Calculated properties

compound, system, theory, remark, thermochemical threshold energy at 0 K [eV]
the gas-phase dissociative ionization e⁻ + GaH2(SMe) → GaH2 + SMe⁺ (rearranged) + 2 e⁻, -, B2GP-PLYP-D3(BJ)//ωB97X-D3(BJ), not checked against measurements, 11.47
gas-phase dissociative electron attachment e⁻ + MoO2H(iPr-amd) → MoO2H + iPr-amd⁻, "iPr-amd: N,N'-diisopropylacetamidinato", ωB97M-V//ωB97X-D3(BJ), not checked against measurements, 2.70
gas-phase ion-pair formation e⁻ + BH(tBu)2 → BH(tBu)⁺ (rearranged) + tBu⁻ + e⁻, -, ωB97M-V//ωB97X-D3(BJ), not checked against measurements, 9.84
gas-phase ion-pair formation e⁻ + TeMe(OSiMe3) → TeMe⁻ + OSiMe3⁺ (rearranged) + e⁻, -, B2GP-PLYP-D3(BJ)//ωB97X-D3(BJ), not checked against measurements, 7.13
the gas-phase dissociative ionization e⁻ + SiMe3(NMe2) → SiMe3 + NMe2⁺ (rearranged) + 2 e⁻, -, ωB97M-V//ωB97X-D3(BJ), not checked against measurements, 9.89
the gas-phase ion-pair formation e⁻ + LaH(OiPr)2 → La(OiPr)2⁺ + H⁻ + e⁻, -, r2SCAN-D4//ωB97X-D3(BJ), not checked against measurements, 6.68
gas-phase dissociative ionization e⁻ + Nb(SiMe3)Cl4 → Nb(SiMe3)Cl3⁺ + Cl + 2 e⁻, -, ωB97M-V//ωB97X-D3(BJ), not checked against measurements; a ground state's spin is unsure, 10.48
gas-phase dissociative electron attachment e⁻ + CoH(cod) → Co(cod) + H⁻, "cod: 1,5-cyclooctadiene", B2GP-PLYP-D3(BJ)//ωB97X-D3(BJ), not checked against measurements; a ground state's spin is unsure; spin-contaminated; an electronic state is unsure, 1.95